DFT results

Formula; Space group; System; Functional; Remark; net magnetization [μB per atom]
CrFe2I6; C2/m; -; HSE; -; 1.33
copper(II) metasilicate; Pmma; -; LC-ωPBE; not the ground state; 0.20
Au6 Ta1 V1; Cmmm; -; PBEsol+SOC; -; 0.26
Ir1 Mn1 Ni1 V1; Pmmm; ε_[100] = +2%, uniaxial; r2SCAN+rVV10; doubtful; 0.60